DFT results

When RuNiGeSi [P21/m] is calculated with PBE, the mean distance from the Ru site to its 6 nearest neighbours is 2.461 Å.

We ran r²SCAN on RuWCrN3 [P3m1] and found that its mean distance from the Ru site to its 6 nearest neighbours is 2.325 Å.

We ran PBE on HfZrRuN3 [P21/m] and found that its mean distance from the Ru site to its 6 nearest neighbours is 2.288 Å.